First-principles data

A neutral Ga-on-Fe antisite (14-fold site) in Fe8Ga [I4/mmm] (27-atom cell, Ga-rich) was studied in PET-OMat-S (machine-learned potential), where its E$_f$ equals -0.19 eV.
CaMgCu [Pbcm] was studied in MS-PBEl, where its density of electronic states g(E) within roughly 0.4 eV on either side of the Fermi level equals 0.494 states/eV per atom.
Within r²SCAN+D3(BJ), a freestanding sheet of Ag$_2$BrCl$_3$ [Pm] (1 layer) is found to have an energy of cleavage of 0.29 J/m2.
Within r2SCAN meta-GGA, the (110) surface of Pd5Cu4 [I4/mmm] (5.7 Å film) is found to have a mean nearest-neighbour (NN) spacing of 2.604 Å, a vertical distance between the film's topmost and bottommost nuclei of 3.783 Å and a separation of the closest pair of atoms of 2.565 Å.
Within r2SCAN meta-GGA, Mg$_3$Ga (11$\bar{2}$0) [P$\bar{6}$m2] (6.4 Å film) is found to have a mean nearest-neighbour (NN) spacing of 2.858 Å, a vertical distance between the film's topmost and bottommost nuclei of 4.678 Å and a separation of the closest pair of atoms of 2.739 Å.
TbAg2Si2 [No. 139] was studied in PBEsol+SOC, where its density of electronic states g(E) within roughly 0.2 eV on either side of the Fermi level equals 1.738 states/eV per atom, its largest atomic spin magnetic moment equals 5.641 Bohr magnetons and its largest single-atom μ$_{orb}$ (magnitude) equals 1.742 Bohr magnetons.
Ta on the Hf site (15-fold site) in Hf$_2$Ni$_{12}$P$_7$ [P$\bar{6}$] (1 in 4) was studied in r²SCAN+SOC, where its density of electronic states g(E) within roughly 0.4 eV on either side of the Fermi level equals 0.430 states/eV per atom.
Within r2SCAN meta-GGA, Cs$_2$NH$_5$ (010) [Cm] (10.9 Å film) is found to have an E$_{surf}$ of 0.16 J/m2.